First-principles data

We ran PBEsol on In2CO (R-3m) (+0.8% (0001) biaxial strain) and found that its computed VBM–CBM gap is 0.00 eV.

When Pb4ZnS5 (I4) is calculated with LAK (remark: doubtful: the cell isn't fully relaxed), the me* is 0.35 m0.

We ran HSE06 on intermetallic Mn3Co3Ni2 (Immm) (+2% (100) biaxial strain) and found that its computed VBM–CBM gap is 0.00 eV.

We ran MACE-MPA-0 (machine-learned potential) on the platinum copper silver arsenide Pt4Cu3AgAs8 (P-3m1) and found that its compression modulus is 99 GPa.

We ran rev-vdW-DF2 on PSe2 (C2) (remark: doubtful: it relaxed to a cell whose proportions differ from the given one's by over 8%) and found that its directional harmonic mean hole mass ⟨1/mh*⟩⁻¹ is 0.590 m0.

We ran HSE06 on the sodium lutetium rhodium antimonide NaLuRhSb (P-43m) and found that its computed VBM–CBM gap is 0.00 eV.

When W2Mo2Se3Te5 (P3m1) (-4.5% biaxial strain in the (0001) plane, other dimensions held) is calculated with rSCAN, the me* is 0.41 m0.

We ran MACE-MPA-0 (machine-learned potential) on intermetallic ScHf2Ru9 (R-3m) and found that its E_f is -0.14 eV per atom.

When intermetallic ZrNbGa (I4/mmm) is calculated with WC, the average DOS within approximately ±0.2 eV of the Fermi level is 0.841 states/eV per atom.

We ran BEEF-vdW on the silver hafnium fluoride Ag3HfF7 (R3m) and found that its computed VBM–CBM gap is 1.67 eV.

When intermetallic Ta2VMo5 (I4/mmm) is calculated with PET-MAD-S 1.6 (machine-learned potential), the C44 is 68.29 GPa, the Poisson's ratio νH in the Hill approximation is 0.298, the longitudinal wave speed cL in a polycrystal is 4.958 km/s, the vt (polycrystal) is 2.659 km/s and the elastic Debye temperature θD is 351.3 K.

We ran HSE06 on intermetallic MgPtGa (P63/mmc) and found that its average DOS within approximately ±0.2 eV of the Fermi level is 0.250 states/eV per atom.

We ran MACE-MPA-0 (machine-learned potential) on intermetallic MoRu2Co (Cmcm) and found that its volume is 13.5 A^3/atom.

When the cadmium aluminum oxide CdAl2O4 (P21/m) is calculated with SevenNet-l3i5+D3(BJ) (machine-learned potential), the compression modulus is 134 GPa.

When In4GaB2P7 (Imm2) is calculated with PBEsol, the E_f is -0.07 eV per atom.

When intermetallic Au2ZnGa3 (P-4m2) is calculated with PBEsol+D3(BJ), the computed VBM–CBM gap is 0.00 eV.

We ran PBEsol on intermetallic ScPt2Ag (P4/mmm) and found that its average DOS within approximately ±0.2 eV of the Fermi level is 0.168 states/eV per atom, its mean Fermi speed is 5.113 10⁵ m/s, its GH is 78.86 GPa, its E_VRH is 207.1 GPa, its C11 is 256.2 GPa and its C12 is 144.3 GPa.

When Cs2SiH6 (Fm-3m) (+1% uniaxial strain along [001]) is calculated with HSE06 (remark: doubtful), the directional harmonic mean hole mass ⟨1/mh*⟩⁻¹ is 1.942 m0.

We ran LDA (VWN) on Na2InBiCl6 (R3) and found that its computed minimum vertical band gap is 3.059 eV.

We ran HSE06 on the lead nickel tungsten oxide Pb2NiWO6 (C2/m) and found that its total magnetic moment per atom is 0.20 Bohr magnetons per atom.

We ran EAM (force field) on intermetallic W2FePt9 (P4/mmm) and found that its C44 is 60.75 GPa, its Poisson's ratio νH in the Hill approximation is 0.402, its longitudinal wave speed cL in a polycrystal is 3.862 km/s, its vt (polycrystal) is 1.561 km/s and its elastic Debye temperature θD is 212.4 K.

We ran HSE06 on CoNiAgCu (Pmm2) (-1% uniaxial strain along [001]) and found that its average DOS within approximately ±0.2 eV of the Fermi level is 0.307 states/eV per atom, its spin polarisation of the electronic states near the Fermi level is -34.53 % and its largest on-site spin moment is 2.187 μB.

We ran HSE12s on the plutonium iridium boride PuIr3B2 (P6/mmm) (+1.6% (0001) biaxial strain) and found that its average DOS within approximately ±0.2 eV of the Fermi level is 0.281 states/eV per atom, its spin polarisation of the electronic states near the Fermi level is 36.64 %, its largest on-site spin moment is 5.064 μB, its elastic strain energy is 11.67 meV/atom and its average in-plane normal stress (+ tensile, − compressive) is 8.471 GPa.

When the barium niobium phosphide BaNbP2 (R-3m) is calculated with HSE06, the compression modulus is 89 GPa.

We ran rev-vdW-DF2 on TiSOCl6 (P-1) (-3% (001) biaxial strain, out-of-plane dimension fixed) and found that its directional harmonic mean hole mass ⟨1/mh*⟩⁻¹ is 2.340 m0, its elastic strain energy is 4.983 meV/atom and its average in-plane normal stress (+ tensile, − compressive) is -0.941 GPa.

When the scandium bismuth telluride ScBiTe (P4/nmm) is calculated with r²SCAN, the C44 is 17.29 GPa, the Poisson's ratio νH in the Hill approximation is 0.311, the longitudinal wave speed cL in a polycrystal is 3.568 km/s, the vt (polycrystal) is 1.868 km/s and the elastic Debye temperature θD is 206.3 K.

When AcMnTeO6 (P-31c) is calculated with LAK, the total magnetic moment per atom is 0.44 Bohr magnetons per atom.

We ran r²SCAN on Zn3STe2 (P3m1) (+0.5% uniaxial strain along [1-100]) and found that its me* is 0.17 m0.

When RbKGe2H6 (Pm) is calculated with LDA, the E_f is -0.29 eV per atom.

When intermetallic SrCaMgAl7 (P-4m2) is calculated with PBEsol, the average DOS within approximately ±0.4 eV of the Fermi level is 0.286 states/eV per atom.

We ran PBEsol on intermetallic ZrTi7Au2Ag2 (I4mm) (+0.75% (001) biaxial strain) and found that its volume is 17.1 A^3/atom.

We ran HSE06+D3 on Xe (Im-3m) (at 0.5 GPa) and found that its volume is 60.8 A^3/atom.